Simulation summary

When triclinic Cd$_{2}$AgTeO$_{6}$ [P1] is calculated with r2SCAN, the Te–O nearest-neighbor distance is 1.91 Å, the Ag–O nearest-neighbor distance is 2.13 Å and the Cd–O nearest-neighbor distance is 2.17 Å. We ran r2SCAN on orthorhombic ZrPt$_{3}$Rb$_{2}$S$_{6}$ [Fmmm] and found that its Pt–S nearest-neighbor distance is 2.34 Å, its Zr–S nearest-neighbor distance is 2.59 Å and its Rb–S nearest-neighbor distance is 3.29 Å. We ran r2SCAN on tetragonal Cu$_{2}$Pd$_{4}$Mg$_{2}$B [I4/mmm] and found that its Cu–B nearest-neighbor distance is 2.03 Å, its Pd–B nearest-neighbor distance is 2.06 Å and its Mg–Pd nearest-neighbor distance is 2.78 Å. We ran r2SCAN on monoclinic TiCr$_{2}$Se$_{4}$ [Cm] and found that its Ti–Se nearest-neighbor distance is 2.51 Å and its Cr–Se nearest-neighbor distance is 2.54 Å.